Simulation summary

Ca3AsPO8 (space group R3m), +2% uniaxial strain along [11-20]; DFT (PBEsol); elastic strain energy 1.045 meV/atom; tension-positive uniaxial stress 1.875 GPa
C2SiTi (space group #186), +3% uniaxial strain along [0001], other dimensions held; DFT (PBE); elastic strain energy 10.97 meV/atom; tension-positive uniaxial stress 9.937 GPa
ordered WGe0.5Si1.5 (space group #38), -0.75% biaxial strain in the (001) plane; MACE-MPA-0 (machine-learned potential); elastic strain energy 2.975 meV/atom; average of the two in-plane principal stresses (tension taken as positive) -4.635 GPa
Fe4Ni (space group #69), +1% biaxial strain in the (001) plane; PET-OMat-S (machine-learned potential); elastic strain energy 1.954 meV/atom; average of the two in-plane principal stresses (tension taken as positive) 2.689 GPa
rutile rhodium dioxide, +1.5% uniaxial strain along [110]; PET-OMat-S (machine-learned potential); elastic strain energy 2.541 meV/atom; tension-positive uniaxial stress 5.051 GPa
HfSSe5Sn2, ultrathin sheet, +1.5% biaxial strain in its plane; DFT (PBEsol); elastic strain energy 4.208 meV/atom; average in-plane stress σ2D (+ tensile, − compressive) 1.100 N/m
CdHgSSe (space group #156), -1% biaxial strain in the (0001) plane; MACE-MPA-0 (machine-learned potential); elastic strain energy 1.321 meV/atom; average of the two in-plane principal stresses (tension taken as positive) -0.747 GPa
Fe2Co3Ni3 (space group Pmmm), +2.4% uniaxial strain along [100]; MEAM (force field); elastic strain energy 3.698 meV/atom; tension-positive uniaxial stress 4.439 GPa